DFT results

At the SevenNet-0+D3(BJ) (machine-learned potential) level, K5H3F2 (C2/m) shows a compression modulus of 25 GPa. At the MACE-MPA-0 (machine-learned potential) level, Nb$_{12}$AlSi$_{5}$C$_{6}$ (P$\bar{6}$2m, no. 189) shows a compression modulus of 177 GPa. According to PBEsol, LaAgCuGe$_{2}$ (I$\bar{4}$m2, no. 119) has a compression modulus of 99 GPa. According to PBEsol, NiCu2Al (I-4m2) has a compression modulus of 170 GPa. At the EAM (force field) level, Ni$_{5}$Cu$_{2}$ (C2/m, no. 12) shows a compression modulus of 165 GPa. According to PBEsol, TlAsTe$_{2}$ (R3m, no. 160) has a compression modulus of 39 GPa. At the SevenNet-0 (machine-learned potential) level, La$_{3}$Ni$_{4}$Si$_{2}$ (C2/m, no. 12) shows a compression modulus of 65 GPa. At the MACE-MPA-0 (machine-learned potential) level, In$_{2}$GaTe$_{3}$ (C2/m, no. 12) shows a compression modulus of 37 GPa.